DFT results

- amorphous InGaZnO4 with 6.9 OH per nm², Ta atom (in C6H18N3Ta; bonded to 3 N, and to 2 O of the surface) of the adsorbed product of the step O-H* + O-Ta(NMe2)4* → (O)2Ta(NMe2)3* + HNMe2 (earlier: Ta(NMe2)5 binds at O-H and loses NMe2 as HNMe2), coverage 0.86 per nm²: PBEsol ΔSCF on r2SCAN+rVV10 geometries (remark: not checked against measurements; one small patch, and a learned potential made the glass; the surface is metastable, as it has a lower form; the product may have lower forms; less sure for a transition metal in a compound) chemical shift of the Ta 4f7/2 binding energy relative to Ta bonded to 5 N in gaseous Ta(NMe2)5 0.85 eV
- surface-hydroxylated m-ZrO₂(1̄11) (4.5 OH_br/nm²), Ta atom (bonded to 5 Cl, and to O of the surface) of intact adsorbed TaCl5, surface coverage 0.75 nm⁻²: PBEsol ΔSCF on r2SCAN+rVV10 geometries (remark: not checked against measurements; a bond of the surface opens; less sure for a transition metal in a compound) Ta 4f7/2 XPS peak shift in binding energy, referenced to Ta with 5 bonded Cl neighbours in TaCl₅ vapour -2.60 eV
- Ta₂O₅ (amorphous, 4.7 surface OH per nm²), surface Ta atom (bonded to 5 O, and to Br of the adsorbate; 1.9 Å below the adsorbate-free surface's top heavy atom) beside reacted HBr (split into Br (on Ta) and H (on O)), surface coverage 0.79 nm⁻²: HSE06 ΔSCF on r2SCAN+rVV10 geometries (remark: its lab check passed, but had no case like this; one small patch, and a learned potential made the glass; the surface is metastable, as it has a lower form; other products may be lower; less sure for a transition metal in a compound) binding energy offset of the tantalum 4f7/2 photoemission peak from the substrate's own peak -0.05 eV
- clean cubic TaN(100) in a distorted geometry, surface Ta atom (bonded to H and 5 N; 0.7 Å below the adsorbate-free surface's top heavy atom; one of 2 alike) beside intact adsorbed SiH2(NHtBu)2, surface coverage 0.65 nm⁻²: r2SCAN ΔSCF on r2SCAN+rVV10 geometries (remark: its lab check passed, but had no case like this; the thin slab distorts; the surface is metastable, as it has a lower form; the slab is probably too thin, so it may be 0.4 eV off) binding energy offset of the tantalum 4f7/2 photoemission peak from the substrate's own peak -0.31 eV, Ta 4f7/2 BE shift from the substrate line (initial-state part only) -0.44 eV, Ta 4f7/2 final-state shift vs. the substrate line 0.13 eV
- fluorinated wurtzite ZnO(101̄0) with 11.9 F per nm², Ta atom (in Cl4Ta; bonded to 4 Cl, and to O and F of the surface) of reacted TaCl5 (split into Cl4Ta (on F, O and Zn) and Cl (on Zn)), surface coverage 0.75 nm⁻²: PBEsol ΔSCF on r2SCAN+rVV10 geometries (remark: not checked against measurements; the surface is metastable, as it has a lower form; other products may be lower; less sure, as electrons probably drifted into a level that the hole pulls down; functionals disagree widely; less sure for a transition metal in a compound) Ta 4f7/2 XPS peak shift in binding energy, referenced to Ta with 5 bonded Cl neighbours in TaCl₅ vapour -0.20 eV